At the OFR2 level, cubic V4FeW3 (Im-3m) (remark: doubtful) shows an energy of mixing from VW and VFe in the Pm-3m structure of 27.10 meV/atom.